Calculations on an O atom (bonded to 4 In; 3.36 Å from the defect) at interstitial H (charge -1; as H on metal; nearest metals In at 1.8 Å, In at 1.9 Å, In at 3.1 Å, In at 3.3 Å and Ga at 3.4 Å) in a-In–Ga–Zn–O with cation ratio In:Ga:Zn = 3:1:1 with HSE06 on r2SCAN geometries (remark: such values missed their lab check; a learned potential made the glass; usually not the lowest form at this charge) yield a ¹⁷O quadrupole coupling constant (C_Q) of 2.95 MHz.
With r2SCAN+rVV10, we obtain for a loss peak (mostly the N-H stretch of hydrogen-bonded NH2 bonded to Si) in the infrared difference spectrum (after less before, reacting groups only, field normal to the surface, 20 cm-1 line width) of the step N-Hf(NH2)(NMe2)2* + NH3 → N-Hf(NH2)2(NMe2)* + HNMe2 (earlier: Hf(NMe2)4 binds at N-H and loses NMe2 as HNMe2, then NH3 replaces the grafted group's NMe2 with NH2, releasing HNMe2) on (0001) surface of β-Si3N4 bearing 6.0 NH2 and 6.0 NH per square nanometer (1.5 nm² cell) (remark: not checked against measurements; the product may have lower forms) a per-cell reduction in infrared intensity IIR, from peak height as a single-line equivalent of 89 km/mol.